Calculated properties

compound	space group	theory	result
AsInSe	Pbam	HSE06	V/N 29.6 Å³ per atom
hafnium carbodiimide	Pbcn	r²SCAN+rVV10	highest AO figure of merit for longitudinal acoustic waves 18.93 10⁻¹⁵ s³/kg; largest Brillouin scattering figure of merit n⁷p²/ρv 487.5 10⁻⁹ m² s/kg
MnO4V	Imma	r2SCAN	volumetric mass density 4.55 g cm⁻³; E_hull (compound itself excluded from the hull) 8 meV per atom; E_coh 5.55 eV atom⁻¹
Co7Fe9	Pm-3m	r2SCAN	formation energy -0.20 eV atom⁻¹